Calculations on Cs2NiIClBr2 (space group Pm) (on the lattice of Cs2PtIClBr2) with PET-OMat-S (machine-learned potential) yield a polycrystalline shear modulus in the Voigt-Reuss-Hill approximation of 4.18 GPa, a VRH Young's modulus of 10.38 GPa, a Poisson's ratio (Hill) of 0.241, a vL (polycrystal) of 1.900 km s⁻¹, an aggregate shear-wave velocity VS of 1.110 km s⁻¹ and an elastic Debye temperature θD of 102.9 K.
With PBEsol+D3(BJ)+SOC, we obtain for iridium monoboride (space group Cmcm, No. 63) a density of electronic states g(E) within roughly 0.2 eV on either side of the Fermi level of 0.118 states/eV per atom.
Calculations on Y3PtZn2 intermetallic (space group P-3m1, No. 164) with WC yield a density of electronic states g(E) within roughly 0.2 eV on either side of the Fermi level of 0.598 states/eV per atom.
Calculations on Gd2AgZn intermetallic (space group P4/mmm, No. 123) with r2SCAN meta-GGA yield a computed energy gap of 0.00 eV.